TiO2 in the rutile structure with Bi on 1 of the Ti sites and F on 1 of the O sites in 8 formula units, lowest arrangement found, stress-free, space group Cm, the ideal rutile cell's axes a ≤ b; r2SCAN+rVV10 (remark: this method missed its lab check; undoped rutile TiO2 comes out much too soft); soft-mode frequency along a: 210 cm-1; soft-mode frequency along b: 210 cm-1; soft-mode frequency along c: 143 cm-1; soft-mode share of the ionic permittivity along a: 0.50; soft-mode share of the ionic permittivity along b: 0.50; soft-mode share of the ionic permittivity along c: 0.16